DFT results

[DFT-PBEsol] tetragonal PtS, (101) face, 12.1 Å thick film: ionisation energy = 5.38 eV
[DFT (LDA)] Sn2STe (space group Cm), (010) face, 8.5 Å thick film: ionisation energy = 4.65 eV